Calculated properties

crystal & symmetry & system & theory & result \\
\hline
NiRh$_3$ & I4/mmm & - & r²SCAN & nearest-neighbour bond length d(Ni–Rh) 2.64 Å; shortest Rh–Rh distance 2.64 Å \\
Ra3Sc2O5F2 & I4/mmm & - & r²SCAN & average electron effective mass 0.49 m_0 \\
Mg$_2$MnSnO$_6$ & R3 & - & r2SCAN+U & ⟨V$_{Bader}$⟩(Mg) 4.6 Å3; ⟨V$_{Bader}$⟩(Mn) 6.8 Å3; ⟨V$_{Bader}$⟩(Sn) 10.0 Å3; ⟨V$_{Bader}$⟩(O) 12.8 Å3 \\
NaTlCaF$_6$ & P4$_2$nm & - & r2SCAN + SOC & energy separation of the spin-split valence bands 0.00 meV; magnitude of the conduction-band spin splitting 0.00 meV \\
Rb$_2$ZnSnBr$_6$ & R$\bar{3}$ & - & HSE & calculated lowest direct bandgap 2.84 eV; calculated band gap in the presence of spin-orbit coupling 2.08 eV; calculated smallest direct gap including spin–orbit coupling (SOC) 2.79 eV \\
Sc$_3$InCN & P$\bar{3}$m1 & - & r²SCAN & shear modulus μ 62.1 GPa; elastic modulus 155 GPa; Poisson ratio 0.25; D$_{calc}$ 4.77 g/cm3; B 103 GPa; A^U 0.27 \\
Nb4NiSi & P4/mcc & - & r²SCAN & maximum ρλ over the transport axes 22.0 ×10⁻¹⁶ Ω m² \\
ZrCoGe$_3$ & Cmmm & - & r²SCAN & 4p-projected electron count per Ge site in the occupied bands 2.8; centre of gravity of the occupied Ge 4p states with respect to the Fermi energy -4.07 eV \\
ZnGa$_4$ & P$\bar{4}$2$_1$c & - & r²SCAN & maximum ρλ over the transport axes 14.9 ×10⁻¹⁶ Ω m² \\
Ca$_2$PbOsO$_6$ & R3 & - & r²SCAN & 6s-projected electron count per Pb site in the occupied bands 1.7; centre of gravity of the occupied Pb 6s states with respect to the Fermi energy -6.79 eV; 6p-projected electron count per Pb site in the occupied bands 1.0; centre of gravity of the occupied Pb 6p states with respect to the Fermi energy -4.11 eV; 5d-projected electron count per Os site in the occupied bands 5.1; centre of gravity of the occupied Os 5d states with respect to the Fermi energy -5.18 eV \\
TaW & Cmmm & - & r²SCAN & formation energy per atom -0.06 eV/atom \\
LiBi$_2$Cl$_7$ & P$\bar{1}$ & - & r2SCAN shifted to the HSE06 gap + SOC & static refractive index n(0) 2.08; optical dielectric constant 4.32; index of refraction n for 589 nm light 2.19; zero-frequency electronic birefringence Δn(0) 0.063; optical birefringence at 589 nm 0.078; Abbe no. 12 \\
LaCuAu4Al2 & R-3m & - & r²SCAN & nearest-neighbour bond length d(Au–Al) 2.66 Å; nearest-neighbour bond length d(Cu–Au) 2.67 Å; nearest-neighbour bond length d(La–Au) 3.16 Å \\
Pd2InF8 & C2/m & - & r2SCAN+rVV10 & average Bader charge of Pd 1.43 e; average Bader charge of In 2.24 e; average Bader charge of F -0.64 e \\
Rb$_2$SrPaS$_4$ & P2/m & - & r2SCAN+rVV10 & Pa spin moment magnitude (with SOC) 0.85 Bohr magnetons; total spin mag. moment incl. SO coupling 0.93 μB per formula unit \\
TaCr$_3$Ga$_2$C$_2$ & P3m1 & - & r²SCAN & imaginary part of the interband dielectric function at 0.5 eV 33; imaginary part of the interband dielectric function at 0.75 eV 38; imaginary part of the interband dielectric function at 1 eV 43; imaginary part of the interband dielectric function at 1.25 eV 32; imaginary part of the interband dielectric function at 1.5 eV 25; imaginary part of the interband dielectric function at 2 eV 23 \\
Ba$_3$As$_2$ & R$\bar{3}$c & - & r2SCAN+rVV10 shifted to the HSE06 gap & static refractive index n(0) 2.65; optical dielectric constant 7.03; index of refraction n for 589 nm light 3.54; zero-frequency electronic birefringence Δn(0) 0.140; optical birefringence at 589 nm 0.762; optical absorption edge at 1 μm⁻¹ (direct transitions only) 1.55 eV \\
SrCu$_2$In$_3$ & Cmcm & - & r²SCAN & formation energy per atom -0.27 eV/atom \\
CaIrBN & P4/nmm & - & r²SCAN & shear modulus μ 74.8 GPa; elastic modulus 195 GPa; Poisson ratio 0.31; D$_{calc}$ 8.10 g/cm3; B 167 GPa; A^U 0.50 \\
Y3Mg3CuZnGa & P-6 & - & r²SCAN & ⟨V$_{Bader}$⟩(Y) 18.4 Å3; ⟨V$_{Bader}$⟩(Mg) 9.0 Å3; ⟨V$_{Bader}$⟩(Cu) 41.3 Å3; ⟨V$_{Bader}$⟩(Zn) 37.0 Å3; ⟨V$_{Bader}$⟩(Ga) 38.7 Å3 \\
Pd$_8$Pt$_2$Sn & C2/m & 119Sn Mössbauer spectrum & r²SCAN & Sn isomer shift relative to CaSnO$_3$ or SnO$_2$ 1.39 mm/s; quadrupole splitting (QS) at the Sn site 0.13 mm/s; V$_{zz}$(Sn) -1.54 ×10²¹ V/m²; EFG asymmetry parameter η at the Sn site 0.49 \\
Tl$_2$AtBr & R$\bar{3}$m & - & r2SCAN shifted to the HSE06 gap + SOC & calculated energy difference ΔE (absorption onset minus band gap) 0.18 eV; optical absorption edge at 10 μm⁻¹ (direct transitions only) 2.43 eV; α$_{direct}$ at λ = 589 nm 4.4 per μm; maximum theoretical PV efficiency for a 0.5-micrometer-thick absorber (direct absorption only) 25.3 % \\
TlNbO$_3$ & R$\bar{3}$ & - & r2SCAN+rVV10 & ratio of bulk modulus to shear modulus 2.13; compressional wave velocity 3.41 km s⁻¹; transverse acoustic velocity 1.83 km s⁻¹; average elastic wave velocity v$_m$ 2.05 km s⁻¹; θ$_D$ 239 K; minimum lattice thermal conductivity κ$_{min}$ 0.61 W/(m·K) \\
LaWN$_3$ & P4mm & - & r²SCAN & V$_{zz}$(La) 6.53 ×10²¹ V/m²; EFG asymmetry parameter η at the La site 0.00; La quadrupolar coupling magnitude 32.5 MHz; highest ν$_{NQR}$(La) 6.97 MHz; V$_{zz}$(W) 30.7 ×10²¹ V/m²; EFG asymmetry parameter η at the W site 0.00 \\